Crystal	Symmetry	System	Method	Result
GaScO2	R3m	-	HSE06+D3	volume 14 Å³ per atom
TlPt	P6/mmm	compare: structure	RPBE against the same structure	energy in RPBE above the lower structure in its try's report 6 meV per atom
Cd2OBr2	P-3m1	-	r²SCAN+rVV10	formation energy -1.0 eV per atom
Ba2TeF2	P-3m1	-	r²SCAN+rVV10	volume 28 Å³ per atom
CuLa3GeSe7	P6_3	-	r²SCAN	bulk modulus 55 GPa
Ir2AlSi3	Pn-3m	-	r²SCAN	formation energy -0.6 eV per atom
VLi3S4	P-43m	-	the study of doping limits (r²SCAN+rVV10, against HSE06's band edges)	p-type doping limit above the valence-band top 1.00 eV; n-type doping limit below the conduction-band bottom 0.11 eV; lower doping limit 0.11 eV
(001) AgPdSr2 surface	Amm2	-	r²SCAN	surface energy 0.4 J/m²
ZnBaOS	P6_3mc	-	r²SCAN	magnetic moment 0.0 μB per atom
(001) LaB2N3 surface	C222_1	-	r²SCAN+rVV10	surface energy 1.5 J/m²
ScSbO3	Pnma	-	r²SCAN	volume 13 Å³ per atom
CsTlF2	P21/m	-	r²SCAN	electronic permittivity by r2SCAN 2.98